Calculated properties

Cl8EuFe2 [P2/c] by HSE06 hybrid DFT -> sizes of the largest moments within atomic spheres (Eu) 6.83 μB, sizes of the largest moments within atomic spheres (Fe) 3.94 μB, sizes of the largest moments within atomic spheres (Cl) 0.15 μB